| Formula | Space group | Case | Theory | Remark | Result |
|---|---|---|---|---|---|
| Nb3C (niobium carbide) | Cmcm, orthorhombic | - | PET-OMat-S (machine-learned potential) | - | formation energy -0.1 eV atom⁻¹ |
| V2Co3 | I4/mmm | at 4 GPa | PBEsol | - | magnetic moment per atom 0.4 Bohr magnetons per atom |
| Pb3P4 | P-43m | - | LDA | - | electronic density of states near the Fermi level (within about 0.2 eV) 0.101 states/eV per atom; Hill shear modulus 23.76 GPa; VRH-averaged elastic modulus E 58.81 GPa; c11 60.75 GPa; c12 25.61 GPa; c44 29.08 GPa |
| titanium orthosilicate (TiSiO4) | I-4m2, tetragonal | - | rigid-ion Morse (force field) | - | volume per atom 10 Å³/atom |
| MgAg2SnS4 (magnesium silver tin sulfide) | P-42m, tetragonal | - | PBEsol | - | volume per atom 23 Å³/atom |
| Ba2TiS2Te2 | I4/mmm | - | r2SCAN | - | electronic density of states near the Fermi level (within about 0.2 eV) 0.140 states/eV per atom |
| intermetallic IrCu8 | I4/mmm, tetragonal | - | r2SCAN | without LO-TO splitting | highest optical phonon frequency at Γ 242 cm^-1 |
| half-Heusler RuZrTe | - | - | PBEsol | doubtful | εs 27 |